DFT results

At the r2SCAN level, TiSi2 (Strukturbericht C54), (131) twin boundary, Ta on Si site (on the Si site 2.7 Å from the boundary plane, 1 solute atom per 0.73 nm², a < b < c setting) (remark: not checked against measurements) shows a segregation energy from substitutional solution in the TiSi2 bulk (negative when the solute is bound) of -0.30 eV.

At the RPBE level, Co substituting for Si at the coincidence interface of C54 TiSi2(001) with Ti-terminated TiN(111) (one solute atom per 1.38 nm², matched at 7:19 surface cells, rotated by 4.2°, TiN strained by -3.1% and -3.6%, with a the shortest axis and c the longest) (remark: not checked against measurements; an idealized interface, with no sites tried inside the TiN; may depend strongly on the coverage; the host has moments that may be an artifact; the interface was relaxed in a higher electronic state; the solute relaxes over 1 Å off that site) shows an energy of the solute at its most stable segregation site minus that on a substitutional site in bulk TiSi2 of -1.69 eV.

According to r²SCAN+rVV10, Co in place of Si at the coincidence-lattice heterointerface of C54 TiSi2(001) and a graphene bilayer (substituting for Si 2.1 Å from the interface plane, one solute atom per 0.59 nm², matched at 1:4 surface cells, rotated by 0.1°, graphene strained by -2.8% and -3.4%, with a the shortest axis and c the longest) (remark: not checked against measurements; an idealized interface, with no sites tried inside the graphene; the solute relaxes over 1 Å off that site) has a segregation energy from substitutional solution in the TiSi2 bulk (negative when the solute is bound) of -1.30 eV.